With r2SCAN+rVV10, we obtain for CuAlTe2(110) on a SnS(100) substrate a work of separation of 0.29 J/m², a shortest distance across of 2.89 Å and an interface dipole of 0.43 eV. Calculations on Ti(10-10) on a CdAs2(110) substrate with r2SCAN+rVV10 (remark: this method failed a lab check: work of separation) yield a work of separation of 3.07 J/m². Calculations on single-layer GeSe supported on NiSi2(111) with r2SCAN+rVV10 with HSE06 band edges (remark: the sheet didn't stay whole; this method failed a lab check: a barrier's change between two contacts, against spectra) yield an electron barrier of 1.044 eV and a hole barrier of 0.826 eV. With r2SCAN+rVV10, we obtain for NiSi2(111) on a Ca2SiO4(100) substrate (remark: this method failed a lab check: work of separation) a work of separation of 0.80 J/m². With r2SCAN+rVV10, we obtain for Ta2B(001) on a NiMnSb(100) substrate a work of separation of 4.63 J/m², a shortest distance across of 2.46 Å and a contact potential of 1.05 eV. With r2SCAN+rVV10, we obtain for Cu(111) deposited on rock salt-type KCl(001) a spacing of 2.90 Å. Calculations on Ti3InN(110) on a LaSb5O12(10-14) substrate with r2SCAN+rVV10 yield a shortest distance across of 1.80 Å. With r2SCAN+rVV10, we obtain for hexagonal CdS(10-10) on a TiO2(110) [P42/mnm] substrate a work of separation of 0.91 J/m², a shortest distance across of 2.23 Å and an interface dipole of 0.08 eV. Calculations on boron arsenide (F-43m, cubic) with HSE yield a calculated band gap with spin-orbit coupling of 1.76 eV. When it is measured, the band gap is 1.8 eV (approximate value). Calculations on Fm-3m Ir(111) on I4/mmm MoSi2(001) with r2SCAN+rVV10 yield a work of separation of 4.84 J/m², a shortest distance across of 2.34 Å and a contact potential of 1.04 eV. Calculations on chlorine interstitial at the NiSi(100)/Si(111) interface (1.3×10¹⁴ cm⁻²) with r²SCAN (remark: another sort of site lies lower; a lone dopant may differ; an idealized interface; this method failed its lab check) yield an electron barrier of 0.43 eV and a hole barrier of 0.34 eV. Calculations on InGaP2(112) [zincblende (110)] on an AlInP2(100) [zincblende (110)] substrate, coincidence cell 3 with r2SCAN+rVV10 yield a work of separation of 2.03 J/m², a shortest distance across of 2.38 Å and an interface dipole of -0.10 eV. Calculations on R-3m Pt2Te3(0001) on P-6m2 TaN(10-10) with r2SCAN+rVV10 yield a work of separation of 0.44 J/m², a shortest distance across of 3.13 Å and a contact potential of -0.75 eV. Calculations on Rh(001) on CaWO4(001) (scheelite structure) with r2SCAN+rVV10 with HSE06 band edges yield an electron barrier of 1.93 eV. Calculations on an In0.5625Al0.125Ga0.3125P/AlGaAs (Al content 31.25%) heterostructure on a (001) GaAs0.8125Sb0.1875 substrate with HSE06+SOC yield an electron barrier from the first layer into the second of 0.012 eV, a hole barrier from the first layer into the second of -0.386 eV, a calculated first layer's gap of 1.886 eV and a calculated second layer's gap of 1.512 eV. With r2SCAN+rVV10, we obtain for SnO2(100) on a LaOF(100) substrate a work of separation of 1.00 J/m², a shortest distance across of 2.00 Å and an interface dipole of 2.61 eV. Calculations on Lu2O3(100) contacted by ZrRu(100) with r2SCAN+rVV10 with HSE06 band edges (remark: this method failed a lab check: a barrier's change between two metals on one substrate) yield an electron barrier of 1.73 eV and a hole barrier of 3.98 eV. With HSE, we obtain for N in place of Si at the interface of CoSi2(001) on Si(001), sevenfold (1.69×10¹⁴ per cm²) (remark: another sort of site lies lower; a lone dopant may differ; an idealized interface; the same calculation in r2SCAN failed its lab check) a shift of the electron barrier (doped less clean) of -0.06 eV. With r²SCAN, we obtain for boron replacing silicon at the interface between ScSi(010) and Si(001) (0.42×10¹⁴ cm⁻²) (remark: another sort of site lies lower; a nearly equal site gives another shift; the reference site may not be converged; an idealized interface; this method failed its lab check) a segregation energy (from the interior of Si) of -0.44 eV and a segregation energy (from the interior of ScSi) of -1.29 eV. With HSE, we obtain for the cubic CdS(110)/GaAs(110) heterojunction (remark: this method missed its lab check) a conduction offset (film less substrate) of -0.65 eV. Calculations on an amorphous La2Sr2O5/4H-SiC stack with dielectric-dependent PBE0 (remark: a learned potential made the glass) yield a calculated insulator gap of 4.543 eV. Calculations on F-43m GaAs(110) on R-3c RhF3(10-14) with r2SCAN+rVV10 with HSE06 band edges yield a valence offset (film less substrate) of 1.11 eV and a conduction offset (film less substrate) of -0.79 eV. Calculations on Cu3Mo on amorphous SiO2 with r²SCAN (remark: a learned potential made the glass) yield an effective work function of 3.957 eV, a work function of the parted electrode of 4.209 eV and a unrelaxed work of separation of 0.459 J/m². With r²SCAN, we obtain for a crystalline Ta3Be gate electrode on amorphous HfO2, interfacial oxygen 4.5 nm⁻² (remark: a learned potential made the glass; this method failed its lab check) an effective work function of 3.820 eV.